Simulation summary

| Crystal | Case | Theory | Remark | Optical permittivity perpendicular to c | Optical permittivity along c |
|---|---|---|---|---|---|
| strontium- and silicon-codoped wurtzite GaN, with 25% and 25% of cation sites occupied, respectively | fully relaxed, single Ga24Sr12Si12N48 SQS | HSE | the same calculation in r2SCAN+rVV10 missed its lab check | 5.12 | 5.15 |
| wurtzite ZnO with Zr on 4.17% of the cation sites and compensating vacancies on 4.17% of the cation sites | stress-free, one quasi-random Zn44Zr2O48 cell | GGA-PBEsol | the same calculation in r2SCAN+rVV10 missed its lab check; the gap is narrow, which makes responses unsure | 4.99 | 5.06 |